First-principles data

crystal; space group; method; mixing enthalpy with respect to P-3m1 Sc2GaN3 and P-3m1 Sc2InN3 [meV per atom]
Ga2InSc6N9; No. 162; PBE; 10.96